Calculated properties

LuGaAl2O6 (No. 146) | DFT (PBE) | elastic Debye temperature: 559.0 K
rock-salt zirconium carbide | DFT (PBEsol) (remark: doubtful) | elastic Debye temperature: 707.8 K; vs observed: Debye temperature 649 K (NaCl type, calorimetric)
In2AlN3 (No. 71), at the lattice parameters of Sc2AlN3 | r2SCAN meta-GGA | elastic Debye temperature: 680.7 K
silicon diselenide (No. 122), at the lattice parameters of GeSe2 | DFT (PBE) | elastic Debye temperature: 200.6 K
neighborite (sodium magnesium fluoride) | r2SCAN meta-GGA | elastic Debye temperature: 574.4 K
In2AlP3 (No. 156) | r2SCAN meta-GGA | elastic Debye temperature: 358.0 K
CsCl-type CoFe | r2SCAN+rVV10 | elastic Debye temperature: 550.9 K
AlB2-type tantalum diboride (No. 191) | DFT (PBEsol) | elastic Debye temperature: 652.1 K; vs observed: Debye temperature 452 K (calorimetric, low temperature, acoustic modes only convention, low-temperature heat capacity)
CaCdZn6S8 (No. 111) | DFT (PBE) | elastic Debye temperature: 284.7 K
CoMg3O4 (No. 6) | rigid-ion Morse (force field) | elastic Debye temperature: 436.6 K
GaBNP (No. 156) | r2SCAN+D3(BJ)-ATM | elastic Debye temperature: 779.9 K
LuSH (No. 129) | DFT (PBE) | elastic Debye temperature: 371.9 K